{"compound": "WSSe", "space_group": "P-3m1, trigonal", "system": "freestanding sheet, 3 ML", "method": "PBE+D3(BJ)", "remark": "doubtful", "electron affinity χ [eV]": 4.30}
{"compound": "TiSnS4(110) surface", "space_group": "Imma, orthorhombic", "system": "slab thickness = 5.0 Å", "method": "RPBE", "electron affinity χ [eV]": 5.10}